Computed values

## ZrGeSiN4 (space group Imma, #74)
MACE-MPA-0 (machine-learned potential) results
volume: 11.0 Å³ per atom

## Bi4Mg5Sr (space group P-3m1, #164)
r²SCAN results
hole mass (harmonic mean over directions): 0.115 m_e